{"formula": "amorphous HfO2 with 6.7 OH per nm²", "case": "reaction O-H* + Hf(NMe2)4 → O-Hf(NMe2)3* + HNMe2 (Hf(NMe2)4 = tetrakis(dimethylamido)hafnium) at a full inhibitor layer of phenylphosphonic acid (bound by PhPO3H2 + OH* → PC6H5O3* + H* + H2O; 3.3 per nm²), less one molecule per cell,, 1.19 nm² cell, gas at 10 Pa", "xc": "transition-state theory on HSE06-D3(BJ)//r²SCAN+rVV10", "remark": "not checked against measurements; one patch of a glass that a learned potential made; with estimated vibrations", "log10 of the rate constant from the adsorbed state in s⁻¹ at 250 °C": 4.9}